Computed values

Within PBEsol, Hf2ZnCu (space group P4/mmm) is found to have a Debye temperature (elastic) of 223.2 K.